r2SCAN+rVV10 run on tetragonal P42/nmc ZrO2 with In substituting 6.25% of the cation sites and charge-compensating vacancies on 1.56% of the O sites, no applied stress, one SQS realization with cell contents Zr30In2O63 (remark: this method missed its lab check) finished: tr(ε^S)/3 (static, relative) = 46.3, lowest principal static dielectric constant at constant strain = 19.3, intermediate principal clamped static permittivity ε^S = 58.3, largest eigenvalue of the static dielectric tensor at fixed strain = 61.4
r2SCAN+rVV10 run on single Mo adatom on Sb-substituted Cu(111) (Sb in 1/4 of the top layer) (remark: not checked against measurements; functionals disagree on its spin; the added element's arrangement is assumed) finished: adatom migration barrier for hopping in the most favourable direction = 0.178 eV
transition-state theory on rev-vdW-DF2//r2SCAN+rVV10 run on bare W(110) surface, reaction MoF6 → MoF5* + F* at a full inhibitor layer of pyridine (bound by pyridine → C5H4N* + ½ H2; 4.7 per nm²), less one molecule per cell,, 10 Pa gas pressure, 1.48 nm² cell (remark: not checked against measurements; from a constrained structure, not a true saddle; the adsorbed precursor is ionized, so this holds only at about one per cell; the inhibitors move aside, over an unknown barrier; the rate leaves out the wait in a deeper state, so may be far too fast; the top may be a constrained point on the way into the layer; with estimated vibrations) finished: log10 of the net turnover frequency in s⁻¹ at 250 °C, neglecting competing reactions = 4.2, log10 of the net turnover frequency in s⁻¹ at 400 °C, neglecting competing reactions = 4.1, log10 of the net turnover frequency in s⁻¹ at 550 °C, neglecting competing reactions = 4.0
r²SCAN run on amorphous In-Ga-Zn-O (In:Ga:Zn = 3:2:1), O atom (bonded to 3 In and 1 Ga; 2.70 Å from the defect) at interstitial H (charge -1; as a hydroxyl; nearest metals Ga at 2.4 Å, Zn at 2.6 Å, In at 2.7 Å, Ga at 2.8 Å and In at 2.9 Å) (remark: such values missed their lab check; a learned potential made the glass; it may ionize in a larger cell; metals trap two of the electrons, and in HSE06 such forms are almost never as stable as charge +1) finished: ¹⁷O quadrupole coupling constant (C_Q) = -1.37 MHz, electric-field-gradient (EFG) asymmetry η = 0.60